formula & symmetry & case & theory & remark & result & measured \\
\hline
Ni$_3$W$_2$Si Laves phase & - & - & SevenNet-l3i5 (machine-learned potential) & - & volume 12 Å³/atom & - \\
orthorhombic Ag$_2$Sr & #74 & neutral strontium monovacancy (VSr), 24-atom cell & DFT-PBE & - & density of states within about 0.4 eV of the Fermi level 0.357 states/eV per atom & - \\
monoclinic TaTiSi$_4$ & #11 & substitutional bismuth impurity at the silicon site (BiSi) (site 2 of 4), 12.5% Bi & DFT-PBEsol & - & density of states within about 0.4 eV of the Fermi level 0.473 states/eV per atom & - \\
ilmenite-type TaLiO$_3$ & #148 & - & DFT-PBEsol & - & lattice constant a 5.209 Å; lattice constant c 14.21 Å & - \\
rhombohedral Zr$_3$Al$_4$C$_6$ & #166 & substitutional phosphorus impurity at the carbon site (PC) (next to 6 Zr), 4.17% P & DFT-PBEsol & - & density of states within about 0.4 eV of the Fermi level 0.151 states/eV per atom & - \\
TiSeTe & - & substitutional iodine impurity at the tellurium site (ITe) in a sheet, 1 in 12 & DFT-PBE & - & substitution energy -0.2 eV & - \\
cubic GaAl$_3$As$_4$ & #215 & - & DFT-PBE & doubtful & static dielectric constant 13 & - \\
δ′-NbN & P63/mmc & V substituting for Nb, 1 in 18 & PET-OMat-S (machine-learned potential) & - & substitution energy 0.3 eV & - \\
2H-MoTe$_2$ & - & neutral molybdenum monovacancy (VMo), under +2% of biaxial strain in the (0001) plane, 24-atom cell & rev-vdW-DF2 & - & mean outward shift of the defect site's first shell of neighbours -0.044 Å; largest shift of a host atom 0.062 Å & - \\
corundum (Al$_2$O$_3$) & - & neutral aluminum monovacancy (VAl), 40-atom cell & DFT-PBEsol & - & net spin moment of the cell 3 μB; largest spin moment on one atom 0.357 μB & - \\
trigonal CrPdSb$_2$ & #164 & - & DFT-PBEsol & - & net magnetic moment 0.8 μB/atom & - \\
monoclinic W$_2$TiTa & #10 & substitutional bismuth impurity at the tungsten site (BiW), 25% Bi & DFT-PBEsol & - & lattice constant a 2.842 Å; lattice constant b 4.469 Å; lattice constant c 5.486 Å; mean distance from the doped site to its 14 nearest neighbours 3.011 Å; change in volume per atom 6.011 % & - \\
orthorhombic K$_2$SeS$_2$ & #36 & - & DFT-PBEsol & - & volume 27 Å³/atom & - \\
rock-salt HfN & Fm-3m & (001) surface, 13.5 Å film & DFT-PBEsol & - & surface energy 1.7 J/m2 & - \\
orthorhombic SiC & #25 & substitutional nitrogen impurity at the carbon site (NC) (next to 4 C), under +2.4% of biaxial strain in the (010) plane, 1 in 16 & SevenNet-0 (machine-learned potential) & - & substitution energy 1.2 eV & - \\
α-cristobalite SiO$_2$(001) surface & #92 & 8.9 Å film & LAK & - & ionization energy 8.5 eV & SiO2 (amorphous): ionisation energy 9.4 eV \\
orthorhombic NiIrGeSi(010) surface & #26 & 5.9 Å film & DFT-PBEsol & doubtful & density of states within about 0.2 eV of the Fermi level 0.552 states/eV per atom & - \\
monoclinic VNbO$_5$(010) surface & #8 & 5.6 Å film & DFT (LDA) & - & electron affinity 5.1 eV & - \\
Hf2Se3Te & P-3m1 & - & r2SCAN+rVV10 & - & density of states within about 0.4 eV of the Fermi level 0.140 states/eV per atom & - \\
WTe2 & Pmn21 & sheet, 2 layers & r2SCAN+rVV10 & - & density of states within about 0.2 eV of the Fermi level 0.150 states/eV per atom & - \\
Ge2Sb2Te5 & Cm & In substituting for Ge (site 2 of 2), 1 in 8 & rev-vdW-DF2 & - & calculated gap between filled and empty levels 0.000 eV & - \\
orthorhombic FeCo(010) surface & #65 & 16.1 Å film & DFT-PBE & - & net magnetic moment 2.2 μB/atom & - \\
TaVO5 & Pmn21 & (100) surface, 7.5 Å film & HSEsol & - & calculated band gap 3.4 eV & - \\
monoclinic FeCuCl$_4$ & #12 & sheet, 1 layer & rev-vdW-DF2 & - & net magnetic moment 0.8 μB/atom & - \\